Simulation summary

DFT (r2SCAN) predicts that InAlCo2 (space group P-3m1, trigonal) (at the lattice parameters of Rh2AlIn) has a net spin moment of 0.36 μB per atom.